Formula & Case & Functional & Remark & Result \\
\hline
amorphous SiO$_2$ with 4.1 OH/nm² & reaction [C5H12O2Si]H* + RuO4 → [C5H12O2Si]ORuO2(OH)* at a full inhibitor layer of trimethoxy(propyl)silane (bound by Si(nPr)(OMe)3 + H* → SiC5H13O2* + CH4O; 2.8 per nm²), 1.45 nm² cell, gas at 10 Pa & transition-state theory on optB88-vdW//r²SCAN+rVV10 & not checked against measurements; an unconfirmed saddle; one patch of a glass that a learned potential made; the product can fall back, so it assumes a further step that takes 1 s; the slab has a lower form; with estimated vibrations & log10 of the net rate per site in s⁻¹ at 150 °C, ignoring competing reactions -3.4; log10 of the net rate per site in s⁻¹ at 250 °C, ignoring competing reactions -3.6; log10 of the net rate per site in s⁻¹ at 350 °C, ignoring competing reactions -4.9 \\
TiN (100), bare & reaction Ru(tmm)(CO)3 → Ru(tmm)(CO)2* + CO* (Ru(tmm)(CO)3 = tricarbonyl(trimethylenemethane)ruthenium) at a full inhibitor layer of N,N-dimethylaniline (bound by PhNMe2 → C8H10N* + ½ H2; 2.2 per nm²), less one molecule per cell,, 1.78 nm² cell, gas at 10 Pa & transition-state theory on optB88-vdW//r²SCAN+rVV10 & not checked against measurements; its electronic state is in doubt; the product can fall back, so it assumes a further step that takes 1 s; with estimated vibrations & log10 of the net rate per site in s⁻¹ at 150 °C, ignoring competing reactions -2.7; log10 of the net rate per site in s⁻¹ at 250 °C, ignoring competing reactions -4.8; log10 of the net rate per site in s⁻¹ at 350 °C, ignoring competing reactions -6.2 \\
amorphous Si$_3$N$_4$ film surface with NH$_2$ and NH site densities of 4.3 and 4.3 nm⁻², respectively & reaction Mo(CO)6 → MoC6O6(NH2)* (in which the surface's Si-N bond parts, with what it took from the surface in brackets) at a full inhibitor layer of butylamine (bound by BuNH2 → C4H11N*; 1.7 per nm²), less one molecule per cell,, 1.16 nm² cell, gas at 10 Pa & transition-state theory on rev-vdW-DF2//r²SCAN+rVV10 & not checked against measurements; its edge-sharing tetrahedra may be unusually reactive; one patch of a glass that a learned potential made; the slab has a lower form; with estimated vibrations & log10 of the net rate per site in s⁻¹ at 150 °C, ignoring competing reactions -10.3; log10 of the net rate per site in s⁻¹ at 250 °C, ignoring competing reactions -8.7; log10 of the net rate per site in s⁻¹ at 350 °C, ignoring competing reactions -8.2 \\
bare Ru(0001) surface & reaction Hf(MeCp)2Me(OMe) → C14H19HfO* + H* (by C-H scission; Hf(MeCp)2Me(OMe) = methoxo(methyl)bis(methylcyclopentadienyl)hafnium) at a full inhibitor layer of ethanol (bound by EtOH → C2H5O* + ½ H2; 5.7 per nm²), less one molecule per cell,, 1.57 nm² cell, gas at 10 Pa & transition-state theory on r²SCAN+rVV10 & not checked against measurements; an unconfirmed saddle; assumes that the H is carried off; the inhibitors move aside, over an unknown barrier; with estimated vibrations & log10 of the net rate per site in s⁻¹ at 150 °C, ignoring competing reactions -3.4; log10 of the net rate per site in s⁻¹ at 250 °C, ignoring competing reactions -3.6; log10 of the net rate per site in s⁻¹ at 350 °C, ignoring competing reactions -3.7 \\
amorphous Al$_2$O$_3$ with 7.2 OH/nm² & reaction [C4H10O3P]* + Mo(CO)6 → [C4H10O3P]Mo(CO)5* + CO at a full inhibitor layer of butylphosphonic acid (bound by BuPO3H2 + OH* → PC4H10O3* + H2O; 5.4 per nm²), 1.11 nm² cell, gas at 10 Pa & transition-state theory on rev-vdW-DF2//r²SCAN+rVV10 & not checked against measurements; a higher saddle may lie on the way; from a constrained structure, not a true saddle; one patch of a glass that a learned potential made; the constraint may raise the top; the reference layer relaxed to a lower form; the slab has a lower form; with estimated vibrations & log10 of the net rate per site in s⁻¹ at 150 °C, ignoring competing reactions -26.1; log10 of the net rate per site in s⁻¹ at 250 °C, ignoring competing reactions -21.2; log10 of the net rate per site in s⁻¹ at 350 °C, ignoring competing reactions -17.8 \\
bare W(110) surface & reaction Mo(NtBu)2(NMe2)2 → Mo(NtBu)(NMe2)2* + NtBu* (Mo(NtBu)2(NMe2)2 = bis(tert-butylimido)bis(dimethylamido)molybdenum) at a full inhibitor layer of trimethoxy(propyl)silane (bound by Si(nPr)(OMe)3 → SiC5H13O2* + CH2O* + ½ H2; 2.0 per nm²), 1.48 nm² cell, gas at 10 Pa & transition-state theory on rev-vdW-DF2//r²SCAN+rVV10 & not checked against measurements; from a constrained structure, not a true saddle; its electronic state is in doubt; the final products' energy is unknown; with estimated vibrations & log10 of the net rate per site in s⁻¹ at 150 °C, ignoring competing reactions -95.4; log10 of the net rate per site in s⁻¹ at 250 °C, ignoring competing reactions -78.4; log10 of the net rate per site in s⁻¹ at 350 °C, ignoring competing reactions -66.9 \\
amorphous HfO$_2$ with 6.7 OH/nm² & reaction C5H13O3Si* + H* → C5H14O3Si at a full inhibitor layer of trimethoxy(propyl)silane (bound by Si(nPr)(OMe)3 + H* → SiC5H13O2* + CH4O; 2.5 per nm²), 1.19 nm² cell & transition-state theory on rev-vdW-DF2//r²SCAN+rVV10 & r2SCAN+rVV10 missed its lab check on layers' densities and losses; a higher saddle may lie on the way; one patch of a glass that a learned potential made; the loss may only thin the layer & log10 of the net rate per site in s⁻¹ at 150 °C, ignoring competing reactions 0.2; log10 of the net rate per site in s⁻¹ at 250 °C, ignoring competing reactions 4.3; log10 of the net rate per site in s⁻¹ at 350 °C, ignoring competing reactions 6.5; log10 of the net rate per site in s⁻¹ at 450 °C, ignoring competing reactions 7.7 \\